Calculated properties

r2SCAN run on orthorhombic nickel germanide (011) surface in Pnma (remark: on (011), with the saddle 0.12 eV below the gas) finished: barrier to splitting gaseous H2S in r2SCAN = 0.00 eV
r2SCAN run on Ni6As7 in P-6m2, (0001) surface (remark: on (0001), next to As) finished: barrier to splitting gaseous H2S in r2SCAN = 0.39 eV, barrier to splitting adsorbed H2S in r2SCAN = 0.50 eV, transition-state energy for splitting H2S in r2SCAN = 0.39 eV, energy of H2S's fragments side by side in r2SCAN = -0.26 eV
r2SCAN run on Pt3Ru4 (001) surface in I4/mmm (remark: on (001), with the saddle 0.44 eV below the gas) finished: barrier to splitting gaseous H2S in r2SCAN = 0.00 eV
r2SCAN run on MnPd3Cd2 in P2/m, (001) surface (remark: on (001), S next to Cd and Pd, H to Pd) finished: barrier to splitting gaseous H2S in r2SCAN = 0.14 eV, barrier to splitting adsorbed H2S in r2SCAN = 0.39 eV, transition-state energy for splitting H2S in r2SCAN = 0.14 eV, energy of H2S's fragments side by side in r2SCAN = -0.68 eV
r2SCAN run on Co2Ni in P-3m1, (0001) surface (remark: on (0001), with the saddle 0.42 eV below the gas) finished: barrier to splitting gaseous H2S in r2SCAN = 0.00 eV
r2SCAN run on AsPd3S5 (001) surface in P2_12_12_1 (remark: on (001), S next to Pd, H to As) finished: barrier to splitting gaseous H2S in r2SCAN = 0.24 eV, barrier to splitting adsorbed H2S in r2SCAN = 0.43 eV, transition-state energy for splitting H2S in r2SCAN = 0.24 eV, energy of H2S's fragments side by side in r2SCAN = 0.23 eV
r2SCAN run on Ni2Ge in P63/mmc, (11-20) surface (remark: on (11−20), with the saddle 0.54 eV below the gas) finished: barrier to splitting gaseous H2S in r2SCAN = 0.00 eV